{"compound": "ZrRaO₃", "space_group": "Pm3̄m", "method": "HSE06", "calculated smallest direct band-gap energy Eg,dir [eV]": 4.84, "bandgap calculated with spin–orbit coupling (SOC) [eV]": 4.65}
{"compound": "NiFe2InTe3", "space_group": "C2/m", "method": "r²SCAN", "largest local moment [μ_B]": 2.92, "magnetic polarization J [T]": 0.00, "absolute DOS spin polarization at EF [%]": 0.00, "energy advantage of parallel spin alignment over the best alternative arrangement [meV per magnetic atom]": -14}